First-principles data

r2SCAN with a full core hole run on amorphous In-Ga oxide (In:Ga = 3:1), hydroxyl's O at interstitial H (charge +1) (remark: such values missed their lab check; a learned potential made the glass; some sites aren't minima in HSE06; some sites include a lasting rearrangement of the glass) finished: centroid of the O K-edge X-ray absorption spectrum between 528 and 548 eV, broadened by 1 eV, aligned to the experimental peak of ZnO and averaged over the 17 sites where O is coordinated by 3 In = 539.19 eV, spectral centroid E_c of the O K-edge absorption over 528–548 eV at 1 eV broadening, calibrated using the measured ZnO peak and averaged over the 3 sites with 1 In + 1 Ga coordination = 539.27 eV, O K-edge onset shift relative to the same atom without the defect, averaged over 33 sites = 1.93 eV, defect-induced shift of the O K-edge XAS onset for the same atom (lowest of 33 sites) = 1.18 eV, shift in the O K-edge onset energy relative to the same atom in the defect-free structure, highest value among 33 sites = 2.40 eV, 1σ width of the distribution of O K-edge absorption onset shifts over 33 sites = 0.29 eV